DFT results

| Formula | Space group | Theory | Result |
|---|---|---|---|
| monoclinic tin molybdenum oxide Sn2MoO6 | P21/c, monoclinic | DFT-HSE06 | volume 11.8 Å³ per atom |
| InAl4Sb5 | Imm2 | phonons at Γ and the response to a field (r2SCAN+rVV10) | static permittivity, as AMSET was given it 12.3; polar phonon's effective energy 31 meV |
| NbTe3 | P21/m | DFT-r2SCAN | spin polarisation of the current, negative for the minority spin 0.00 %; lowest plasma frequency of any direction 1.05 eV; highest plasma frequency of any direction 6.04 eV; resistivity times mean free path 24.6 10⁻¹⁶ Ω m²; resistivity times mean free path, along the best axis 11.9 10⁻¹⁶ Ω m²; resistivity times mean free path, along the worst axis 218.9 10⁻¹⁶ Ω m² |
| LiCu8 | P-1 | DFT-r2SCAN | ratio of the second-greatest to the greatest of the three principal plasma energies 0.98; share of sunlight that a flat surface absorbs 19 %; plasmonic quality −ε1/ε2 at 1064 nm 4.90; reflectance at 1064 nm 95 %; contrast of the reflectance between polarisations at 1064 nm 1 points |